Computed values

Task: estimate the LAK + Boltzmann transport with a constant mean free path result for La2Li2Si3 [Cmcm] (r2SCAN structure, axes a < c < b) (remark: not checked against measurements).
Answer: transverse orbital magnetoresistance ratio averaged over three axes for field times mean free path of 100 T nm 11 %, transverse orbital magnetoresistance ratio averaged over three axes for field times mean free path of 1000 T nm 260 %, ordinary (orbital) longitudinal magnetoresistance averaged over three axes at a field–mean-free-path product of 100 T nm 4.6 % and ordinary (orbital) longitudinal magnetoresistance averaged over three axes at a field–mean-free-path product of 1000 T nm 49 %

Task: estimate the r2SCAN result for a single K impurity in carbon-doped silicon oxide (SiCOH) with 25% CH2 bridging (charge +1, Fermi level at mid-gap, mean over cells' lowest sites) (remark: not checked against measurements; the glass is a bond-switching model).
Answer: E_sol (ref. bulk K) -1.58 eV and solution energy referenced to the isolated K atom -2.42 eV

Q: What does CCSD(T)//ωB97X-D3(BJ) give for the gas-phase EI fragmentation ReO3H + e⁻ → [ReO3]⁺ + H + 2e⁻ (remark: not checked against measurements; some of this molecule's thresholds have a large triples correction)?
A: The thermochemical threshold Eth(0 K) is 13.87 eV.

Task: estimate the ωB97M(2)//PBE0-D3(BJ) result for the gas-phase reaction TiCp(OiPr)3 → TiCp(OH)(OiPr)2 + propene (remark: not checked against measurements).
Answer: HTS − H_reactants at 298 K, single step 240.9 kJ mol⁻¹

Q: What does r²SCAN+rVV10 on rescaled r²SCAN geometries give for the V_P–H complex in MoP [P-6m2] (remark: not checked against measurements)?
A: The log10 of the vacancy-to-host-atom ratio at which half of the hydrogen is trapped at 100 °C is -12.8, the log10 of the vacancy-to-host-atom ratio at which half of the hydrogen is trapped at 400 °C is -7.5 and the log10 of the vacancy-to-host-atom ratio at which half of the hydrogen is trapped at 800 °C is -5.1.

Q: What does optB88-vdW//rev-vdW-DF2 give for breakdown of N2 already adsorbed on mixed cobalt/silicon-terminated CoSi(100) into 2 adsorbed nitrogen atoms (remark: not checked against measurements)?
A: The reaction energy at infinite separation of the adsorbed species is 0.81 eV.

Q: What does HSE06 give for the Mn_Ga defect in α-GaN (charge +2, spin 1, about C3v symmetry, nucleus: Mn with 4 N at 1.81 Å, part of the defect and with the most spin) (remark: transition-metal guests' couplings missed their lab check; the orbital term is left out, and may be large)?
A: The ⁵⁵Mn A-tensor principal component (smallest in magnitude) is -65.8 MHz, the ⁵⁵Mn principal hyperfine coupling constant of intermediate magnitude is -73.1 MHz, the ⁵⁵Mn hyperfine matrix eigenvalue with the largest absolute value is -73.1 MHz and the core-polarization contribution to the ⁵⁵Mn isotropic hyperfine constant is -279 MHz.

Q: What does PBE0-D3(BJ)//ωB97X-D3(BJ) give for CFClBr2 → CFClBr + Br (gas phase) (remark: not checked against measurements)?
A: The BDE(0 K) is 2.42 eV.

Task: estimate the LAK on r²SCAN geometries result for an O atom (bonded to 2 Ga and 2 Zn; 2.39 Å from the defect) at an O vacancy holding one H (charge +1; as H on metal; the missing O was bonded to 1 In, 1 Ga and 1 Zn; nearest metals Ga at 1.8 Å, In at 2.1 Å, Zn at 2.5 Å, Ga at 2.8 Å and Zn at 3.4 Å) in a-InGaZnO (In:Ga:Zn = 1:2:1) (remark: such values missed their lab check; a learned potential made the glass).
Answer: nuclear quadrupole coupling constant C_Q of ¹⁷O -3.03 MHz

Task: estimate the r²SCAN-D4//PBE0-D3(BJ) result for the gas-phase reaction Hf(SiH3)4 → Hf(SiH3)3 + SiH3 (remark: not checked against measurements).
Answer: bond dissociation energy at 298 K (as an enthalpy) 236.5 kJ mol⁻¹

Q: What does optB88-vdW//rev-vdW-DF2 give for the reaction AlH3F* + RuOF3* → RuHOF3* + AlH2F* on Ru(0001) (remark: the same calculation in rev-vdW-DF2 missed its lab check; the path may rise further; only an estimate, as no saddle converged)?
A: The activation energy Ea (reference: reactants adsorbed separately) is 0.96 eV.

Q: What does r²SCAN-D4//ωB97X-D3(BJ) give for the gas-phase dissociative ionization e⁻ + Nb(NtBu)Br → Nb(NtBu) + Br⁺ + 2 e⁻ (remark: not checked against measurements)?
A: The thermochemical threshold Eth(0 K) is 15.94 eV.